CaNiN (P42/mmc) by PBEsol+DMFT at 600 K, paramagnetic → γ_DMFT per f.u. 5.5 mJ/(mol K²), calculated paramagnetic-phase band gap from dynamical mean-field theory 0.0 eV